Computed values

According to DD-PBE0 on r2SCAN geometries, strontium interstitial in hydrogenated SiCN glass, 39 at.% hydrogen (Fermi level in the centre of the gap) (remark: not checked against measurements; the glass is a bond-switching model; no lower charge was tried) has an equilibrium charge state of 0.00 e.
According to PBEsol on r2SCAN geometries, the model's 3 Ti atoms bonded to three Al, one C and one O in the electrode in a stack of amorphous HfO2 layer between (001)-oriented Ti3AlC electrodes (remark: atoms' shifts narrowly missed their lab check; one small model of the interface; the stack's own moments are left out) has an average initial-state Ti 2p chemical shift from the mean binding energy in the electrode interior of 0.42 eV, a minimum initial-state contribution to the Ti 2p binding-energy shift, measured from the mean line inside the electrode of 0.20 eV and a maximum initial-state Ti 2p binding energy minus the mean value inside the electrode of 0.68 eV.